{"formula": "the aqueous cleavage of the Si-N bond of Si(OH)3-NH2 (a cluster model of silicon nitride) by H2PO4⁻", "case": "3 further explicit waters, etchant at 1 mol/L, associative path", "xc": "PBE0-D3(BJ)/SMD//B3LYP-D4", "remark": "this method missed its lab check; ωB97M-V's Si-N barriers are far below those from measured etch rates", "Δ‡G at 25 °C (greatest increase from the reactants or any preceding local minimum) [kJ mol⁻¹]": 28.8, "decadic logarithm of the Eyring–Polanyi rate per bond in s⁻¹ at 25 °C with etchant at 1 mol dm⁻³": 7.7}
{"formula": "Sc-N bond breaking by HCl(aq) in ScN modeled as a Sc(OH)2(H2O)-NHSc(OH)2(H2O) cluster", "case": "3 further explicit waters, etchant at 1 mol/L, its parts already together, a path on which the metal first binds the new group", "xc": "ωB97M-V/SMD//B3LYP-D4", "remark": "this method missed its lab check; the metal has fewer neighbors than in many solids, so may react far more easily than its film; the metal may hold too few waters; ωB97M-V's barriers on metals are below measured ones; forms with a further bridge, which can be much lower, were left out", "Δ‡G at 25 °C (greatest increase from the reactants or any preceding local minimum) [kJ mol⁻¹]": 66.1, "log10 of the per-bond transition state theory rate in s⁻¹ at 25 °C with 1 M preformed etchant complex": 1.2}
{"formula": "scission of the B–O bond in the borosilicate glass model cluster B(OH)2-OSi(OH)3 by aqueous HF2⁻", "case": "3 further explicit waters, etchant at 1 mol/L, associative path", "xc": "ωB97M-V/SMD//B3LYP-D4", "remark": "this method missed its lab check; a lower path may exist", "Δ‡G at 25 °C (greatest increase from the reactants or any preceding local minimum) [kJ mol⁻¹]": 34.0, "decadic logarithm of the Eyring–Polanyi rate per bond in s⁻¹ at 25 °C with etchant at 1 mol dm⁻³": 6.8, "common logarithm of the per-bond second-order rate constant k2 in L mol⁻¹ s⁻¹ (Eyring theory, 25 °C, infinite dilution)": 6.8}
{"formula": "aqueous oxidation of the Si-Si bond of SiH2(OH)-Si(SiH3)(GeH3)2 (a cluster model of SiGe) by peracetic acid", "case": "3 further explicit waters, etchant at 1 mol/L, multistep oxidation", "xc": "LC-ωPBE-D3(BJ)/SMD//B3LYP-D4", "remark": "this method missed its lab check", "Δ‡G at 25 °C (greatest increase from the reactants or any preceding local minimum) [kJ mol⁻¹]": 96.8, "decadic logarithm of the Eyring–Polanyi rate per bond in s⁻¹ at 25 °C with etchant at 1 mol dm⁻³": -4.2}
{"formula": "the aqueous cleavage of the Si-O bond of Si(OH)2F-OSiH3 (a cluster model of SiO2) by NH2OH (by its O)", "case": "3 further explicit waters, etchant at 1 mol/L, associative path", "xc": "LC-ωPBE-D3(BJ)/SMD//B3LYP-D4", "remark": "this method missed its lab check", "Δ‡G at 25 °C (greatest increase from the reactants or any preceding local minimum) [kJ mol⁻¹]": 80.6, "decadic logarithm of the Eyring–Polanyi rate per bond in s⁻¹ at 25 °C with etchant at 1 mol dm⁻³": -1.3}
{"formula": "Si-F bond breaking in SiF3-F (etchant: NH3, solvent: water)", "case": "3 further explicit waters, etchant at 1 mol/L, associative path", "xc": "ωB97M-V/SMD//B3LYP-D4", "remark": "this method missed its lab check", "Δ‡G at 25 °C (greatest increase from the reactants or any preceding local minimum) [kJ mol⁻¹]": 75.8, "decadic logarithm of the Eyring–Polanyi rate per bond in s⁻¹ at 25 °C with etchant at 1 mol dm⁻³": -0.5}
{"formula": "scission by HF(aq) with CH3COOH(aq) of the Si–N bond in the Si(NH2)3-NH2 cluster model of SiN_x", "case": "3 further explicit waters, etchant at 1 mol/L, its parts already together, associative path", "xc": "ωB97M-V/C-PCM//B3LYP-D4", "remark": "this method missed its lab check; ωB97M-V's Si-N barriers are far below those from measured etch rates", "ΔG‡ at 25 °C (maximum rise in G from the reactants or any prior on- or off-path minimum) [kJ mol⁻¹]": 42.0, "log10 of the per-bond transition state theory rate in s⁻¹ at 25 °C with 1 M preformed etchant complex": 5.4}
{"formula": "aqueous-phase Si–Br cleavage through HF attack on a SiH2(SiH3)–Br cluster representing silicon after halogen etching", "case": "3 further explicit waters, etchant at 1 mol/L, an alternative to the lowest path found, direct path with no adduct", "xc": "ωB97M-V/C-PCM//B3LYP-D4", "remark": "this method missed its lab check", "Δ‡G at 25 °C (greatest increase from the reactants or any preceding local minimum) [kJ mol⁻¹]": 32.1}